First-principles data

Within r2SCAN, a neutral N vacancy in Zr₄BN₃ (space group Pm3̄m) (under nitrogen-rich conditions) is found to have a formation energy of 3.76 eV.

Ta₃Sn (space group Fm3̄m) was studied in r2SCAN, where its magnetic moment equals 0.00 μB/atom.

Within r2SCAN, Zr₄TiSiSb₂ (space group I4/mcm) is found to have a calculated band gap of 0.00 eV.

Within r2SCAN, Gd₃InTa₁₂O₃₆ (space group Cm) is found to have a calculated band gap of 3.77 eV.

Within r2SCAN, the V₆GaSn(111) surface (space group Pm3̄) is found to have a work function of 3.91 eV.

ErSbO₄ (space group P1̄) was studied in r2SCAN, where its volume equals 12.3 Å³/atom.

Within r2SCAN, the Y₄Rh₉Si₅(101̄7) surface (space group R3̄m) is found to have a surface energy of 1.79 J/m2.

Na₃Sr₂TaO₆ (space group Fddd) was studied in r2SCAN, where its magnetic moment equals 0.00 μB/atom.

HfTeO₅ (space group P2₁/c) was studied in r2SCAN, where its density equals 7.60 g/cm³, its energy above competing phases equals 36 meV/atom and its cohesive energy equals 5.41 eV/atom.

Y₂MgSe₄ (space group Fd3̄m) was studied in r2SCAN, where its magnetic moment equals 0.00 μB/atom.

Mg at an interstitial site in aluminum tantalate (AlTaO₄) (space group Pbcn) was studied in the study of a defect (r2SCAN, against HSE06's band edges, with one trapped carrier's self-interaction removed), where its defect's formation energy in mid-gap, under the growth that favours it equals -0.59 eV and its interstitial's formation energy in mid-gap, from its element equals -2.47 eV.

Within PBE0, TlAg₇Au₈F₃₂ (space group I422) is found to have a volume of 16.2 Å³/atom.

ditungsten trinitride (W₂N₃) (space group P6₃/mmc) was studied in r2SCAN+rVV10, where its formation energy equals -0.24 eV/atom.

ScNbSi (space group Pnma) was studied in r2SCAN, where its mean surface energy of the equilibrium shape equals 1.77 J/m², its share of the equilibrium shape on its main form of face equals 26 %, its flatness of the equilibrium shape equals 1.107, its elongation of the equilibrium shape equals 1.01, its sphericity of the equilibrium shape equals 0.95 and its formation energy of a 5 nm particle equals -0.382 eV per atom.

Sn5O6 (space group P21/c) was studied in HSE06, where its calculated band gap equals 1.75 eV.

Within r2SCAN, the (001) surface of TmCo2Ge2 (space group I4/mmm) is found to have a work function of 3.02 eV.

tolovkite (IrSbS) was studied in r2SCAN+rVV10, where its density equals 10.37 g/cm³ and its cohesive energy equals 5.09 eV/atom. Measurements on it find a density of 10.5 g/cm³ (tolovkite).

Within HSE06, Bi₄SbSi₅O₁₈ (space group Pm) is found to have a volume of 14.7 Å³/atom.

Within HSE06, Zn8Be7PtS16 (space group P1) is found to have a calculated band gap of 1.42 eV.

Ag₈Hg₄Ge₃VO₁₆ (space group Cm) was studied in r2SCAN, where its magnetic moment equals 0.00 μB/atom.

A neutral O vacancy in double perovskite Ca₂CrTaO₆ was studied in r2SCAN+U, where its change of the net moment by a vacancy equals 0.00 μB.

Within r2SCAN, LiBa2OsO6 (space group Fm-3m) is found to have a formation energy of -2.25 eV/atom.

Within r2SCAN, over all directions, Pb₃Ti₂O₇ (space group I4/mmm) is found to have an electron effective mass of 0.75 m_e.

MgSn₂B₂O₈ (space group P1̄) was studied in r2SCAN+rVV10, where its volume equals 10.6 Å³/atom.

Mg₂TaN₃ (space group C2/m) was studied in r2SCAN, where its magnetic moment equals 0.00 μB/atom.

Within r2SCAN, In₆MoO₁₂ (space group R3̄) is found to have a density of 6.94 g/cm³, an energy above competing phases of 32 meV/atom and a cohesive energy of 4.72 eV/atom.

Within r2SCAN, the NdIr₂Zn₉(211) surface (space group I4₁/amd) is found to have a surface energy of 1.31 J/m2.

A neutral N vacancy in BeAl2SiN4 (space group I-42m) was studied in r2SCAN, where its change of the net moment by a vacancy equals 1 μB.

Within r2SCAN, Cu2InGaTe4 (space group I-4) is found to have an energy of the cheapest swap of two unlike atoms of 0.01 eV.

Within r2SCAN, Nb₂BeSi (space group P2₁/m) is found to have a bulk modulus of 195 GPa.

Within r2SCAN+rVV10, the (112) surface of TaIrSi (space group Pnma) is found to have a work function of 4.79 eV.

Within r2SCAN, YMoO₃ (space group Pnma) is found to have a largest atomic moment of 1.50 μB, a magnetisation of 0.00 T and a lead of parallel spins over the best other order of -156 meV per magnetic atom.